Computed values

Calculations on a shorted capacitor of polar (Pca21) Hf0.5Zr0.5O2 (111) between Ru(0001) electrodes (6 cation planes thick, ordered alloy, hcp Ru strained to fit the film, abrupt single-domain model, polarization counted from cubic fluorite, with Zr in place of all the outermost cations at its top interface, polarized away from the top interface, at the interface that the polarization points toward) with r²SCAN+rVV10 (remark: not checked against measurements) yield a Hf(film)–Ru(electrode) contacts per unit interface area of 13.3 per nm², a shortest contact distance between film Hf and electrode Ru atoms of 2.99 Å and a ⟨d⟩ of Hf(film)–Ru(electrode) contacts of 3.29 Å.